Compound & Case & Functional & QTAIM charge of the reacting Ti atom at the transition state [e] & QTAIM charge of the reacting Zr atom at the transition state [e] & QTAIM charge of the reacting N atom at the transition state [e] \\
\hline
TiN (100), bare & reaction ZrCp(NMe2)3 → Zr(C5H5)(NMe2)2* + NMe2* (ZrCp(NMe2)3 = (cyclopentadienyl)tris(dimethylamido)zirconium) at a full inhibitor layer of aniline (bound by aniline → C6H6N* + ½ H2; 4.5 per nm²), less one molecule per cell,, supercell area of 1.78 nm² & r2SCAN+rVV10 & 1.94 & 2.19 & -1.17 \\